First-principles data

compound; symmetry; theory; r2SCAN electronic dielectric constant ε_∞
Cs3AlF6 (cesium hexafluoroaluminate); Fm-3m; r2SCAN, on the structure from PBE0; 2.18